TiMoN2 (space group P-6) was studied in MS2 (remark: doubtful: it includes the strain energy of another functional's geometry), where its formation energy equals -0.96 eV/atom.
ordered W0.5Mo0.5Se2 (space group Pm, monoclinic) was studied in PBE+D3(BJ), where its formation energy equals -0.51 eV/atom.
Within DFT (PBE), Ba2HfZrO6 (space group P4/mmm) (remark: doubtful: it includes the strain energy of another functional's geometry) is found to have a formation energy of -3.29 eV/atom.
AlNbC2 (space group P63mc) was studied in DFT-LDA, where its formation energy equals 0.07 eV/atom.
Within DFT (PBE), RuZrBa2O6 (space group Fm-3m, cubic) is found to have a formation energy of -2.55 eV/atom.
Co12ErTmP7 (space group P-6, hexagonal) was studied in DFT (PBE), where its formation energy equals -0.82 eV/atom.
Within PET-MAD-S 1.6+D3(BJ) (machine-learned potential), In4AlAs5 (space group R3m) is found to have a formation energy of -0.40 eV/atom.
Within MACE-MPA-0 (machine-learned potential), NaRbSe (space group Cmcm, orthorhombic) is found to have a formation energy of -0.93 eV/atom.
Within LAK, SnZrBa2O6 (space group Fm-3m, cubic) (remark: doubtful: it includes the strain energy of another functional's geometry) is found to have a formation energy of -3.13 eV/atom.
TiZrMg2O6 (space group P4/mmm, tetragonal) was studied in DFT (PBEsol) (remark: doubtful: it includes the strain energy of another functional's geometry), where its formation energy equals -2.58 eV/atom.
Within vdW-DF-cx, CuAg (space group P3m1, trigonal) (remark: doubtful: it includes the strain energy of another functional's geometry) is found to have a formation energy of 0.12 eV/atom.
Within revPBE, Pb2CGe (space group P-4m2) is found to have a formation energy of 0.97 eV/atom.